Simulation summary

r2SCAN+SOC run on trigonal scandium indium silicide ScInSi₂ (space group P-3m1), on the lattice of ScAlSi2 finished: density of states within about 0.2 eV of the Fermi energy = 0.238 states/eV per atom
hybrid DFT (HSE06) run on monoclinic Cd₅ZnS₂Te₄ (space group Cm), +1.5% biaxial strain in the (001) plane finished: V/N = 31.2 Å³/atom
MACE-MPA-0 (machine-learned potential) run on NdSb2O4Cl (space group P4/mmm) finished: G_Hill = 20.13 GPa, Young's modulus (Voigt–Reuss–Hill average) = 55.55 GPa, elastic stiffness c11 = 165.3 GPa, elastic stiffness c12 = 90.02 GPa, elastic stiffness c13 = 35.88 GPa, elastic stiffness c33 = 92.59 GPa
EV93 run on trigonal Ru₂Co₇Ni intermetallic (space group P3m1), at 20 GPa finished: magnetic moment per atom = 1.05 μB per atom